VCoO₄ (Cmcm, #63) was studied in r2SCAN+U, where its elastic constant (C44) equals 98.1 GPa, its elastic constant (C55) equals 63.4 GPa and its elastic constant (C66) equals 66.3 GPa. Within r2SCAN, Pt3Cu2Ag (P-3m1) is found to have a nearest neighbours (Pt–Cu) of 2.63 Å and a nearest neighbours (Ag–Ag) of 2.75 Å. Ag₃MgSr₂As₄ (P4̄m2, #115) was studied in r2SCAN, where its formation energy equals -0.64 eV/atom. Ga₂HgTe₂S₂ (C2, #5) was studied in r2SCAN+rVV10, where its field gradient Vzz (Te) equals -23.8 ×10²¹ V/m², its field gradient's asymmetry (Te) equals 0.32, its field gradient Vzz (S) equals -9.81 ×10²¹ V/m², its field gradient's asymmetry (S) equals 0.45, its quadrupole coupling size (S) equals 16.5 MHz and its highest NQR line (S) equals 8.50 MHz.